Computed values

hexagonal AlZnZr (space group P6_3/mmc); r2SCAN; calculated energy band gap: 0.00 eV
HfAgZn2 (space group Cmcm); r2SCAN; zz component of the Hf electric-field-gradient tensor in its principal axis system: -0.91 ×10²¹ V/m²; electric field gradient asymmetry η at the hafnium nucleus: 0.27; magnitude of e²qQ/h at the Hf site: 73.9 MHz; highest Hf NQR frequency: 15.7 MHz; zz component of the Ag electric-field-gradient tensor in its principal axis system: -3.38 ×10²¹ V/m²; electric field gradient asymmetry η at the silver nucleus: 1
tetragonal AsLaPRh2 (space group P4/nmm); r2SCAN; elastic tensor component C11: 246 GPa; elastic tensor component C12: 94.5 GPa; elastic tensor component C13: 109 GPa; elastic tensor component C33: 238 GPa; elastic tensor component C44: 76.4 GPa; elastic tensor component C66: 57.7 GPa
Zr3Te4 (space group C2/m); r2SCAN+rVV10; E_f: -1.06 eV atom⁻¹
triclinic C18H22CuN4O8S2 (space group P-1); r2SCAN+rVV10; magnitude of e²qQ/h at the S site: 1.31 MHz; highest S NQR frequency: 0.662 MHz
rhombohedral Pd2SbSr (space group R-3m); r2SCAN; N(E_F): 0.44 per eV per atom
FrLi3Cl4 (space group Cmcm); r2SCAN; average Bader charge of Fr: 0.87 e; average Bader charge of Li: 0.91 e; average Bader charge of Cl: -0.90 e
orthorhombic Al4AuBa3 (space group Pmmn); r2SCAN (remark: metallic, and in good metals electrons carry most of the heat); B/G ratio: 3.31; longitudinal speed of sound: 3.06 km s⁻¹; S-wave velocity V_S: 1.42 km s⁻¹; Debye sound velocity v_D: 1.60 km s⁻¹; Debye temperature T_D: 150 K; minimum lattice thermal conductivity: 0.33 W/mK